Calculated properties

Crystal, System, Functional, Remark, Result
surface-fluorinated (-111)-oriented monoclinic HfO2 (fluorine areal density 18.3 nm⁻²), "surface F atom (bonded to Hf, and to Hf of the adsorbate; 0.4 Å above the adsorbate-free surface's top heavy atom) beside intact adsorbed Hf(NEtMe)4, 0.76 nm⁻² coverage", r2SCAN+rVV10, "the surface is metastable, as it has a lower form; a bond of the surface opens", F–Hf bond length 1.99 Å; d(F–Hf_ads) 2.38 Å
hafnon (hafnium silicate), "F incorporated on the O sublattice adjacent to the O vacancy, q = -1, point group Cs", HSE06 at r2SCAN's lattice, -, d_min(F–Hf) at the defect 2.060 Å